Crystal	Symmetry	Method	Remark	Magnetic moment [μ_B/atom]
potassium cadmium indium selenide (KCdInSe3)	Cc	r2SCAN+rVV10	-	0.0
indium selenide (In3Se4)	R-3m	optB86b-vdW	-	0.0
thallium bismuth sulfide (TlBiS4)	Ibca	r2SCAN+rVV10	-	0.0
Sc4Mo3 intermetallic	R-3	revTPSS	-	0.0
zinc aluminum bismuth telluride (ZnAlBiTe)	P3m1	r2SCAN+rVV10	-	0.0
magnesium scandium sulfide (MgSc5S6)	P-3m1	r²SCAN	-	0.0
beryllium chromium oxide (BeCrO4)	I-4	r2SCAN+U	-	0.0
lanthanum lutetium lead germanide (La4LuPb3Ge)	C2/m	r²SCAN	the magnetic order is undecided	0.0
Rb6In3As5	Cmce	r2SCAN+rVV10	-	0.0
palladium platinum sulfide (PdPtS2)	P4_2/m	HSE	-	0.0
CsGaSn24Ge4Sb4	F-43m	HSE	-	0.0
barium phosphide (Ba5P4)	Cmce	r2SCAN+rVV10	-	0.0
indium iodide (InI)	Fm-3m	r²SCAN	-	0.0
TiNb4N10	P4/mmm	r²SCAN	the magnetic order is undecided	0.0
Fe2Co3Al	I4/mmm	r²SCAN	-	1.7
cesium bismuth oxide (CsBiO2)	C2/c	r2SCAN+rVV10	-	0.0